DFT results

formula	space group	theory	result	expt.
molybdic anhydride	Pcca	DFT (r2SCAN)	computed VBM–CBM gap 1.88 eV	MoO3 (Pnma): optical gap = 3.05 eV (direct edge, optical spectra)
BNNb2	Cmcm	DFT (r2SCAN)	net magnetic moment μ 0.00 μB per atom	-
K2Nb6P3S6	P-62m	DFT (r2SCAN)	volume per atom 19.7 Å^3/atom	-
BeC12Si10W	P-42m	DFT (r2SCAN)	D_calc 4.08 g cm⁻³; E_compound − E_competing phases 142 meV per atom; E_coh 6.38 eV per atom	-
gadolinium disilicate	P21/c	hybrid DFT (HSE06)	computed minimum direct band gap 6.44 eV	-
Pb8Cr7PoO32	P1	DFT (r2SCAN)	net magnetic moment μ 0.00 μB per atom	-
Mg2Zn3TeS4	P21	hybrid DFT (HSE06)	computed VBM–CBM gap 3.51 eV	-
Hf2MgN3(101) surface	Pnma	DFT (r2SCAN)	surface formation energy 1.76 J m-2	-